Computed values

reaction Cu(Cp)* + H* → Cu* + CpH* on Al-terminated θ-CuAl2(001) | rev-vdW-DF2 (remark: the saddle is only one stage's, and another may be higher; DFT didn't follow the whole path) | Cu-C distance in the transition state (breaking bond) 2.10 Å | C-H distance in the transition state (forming bond) 1.42 Å | magnitude of the transition state's imaginary frequency (rigid slab) 1014 cm-1 | net Bader charge on the adsorbate in the transition state -1.54 e | zero-point correction to the forward barrier -0.07 eV